First-principles data

RPBE//rev-vdW-DF2 run on the reaction CH3C(CH2)CH2* → tmm* + H* on Al-terminated θ-CuAl2(001), tmm: trimethylenemethane (remark: not checked against measurements) finished: ΔE of reaction with adsorbates at infinite separation = -0.19 eV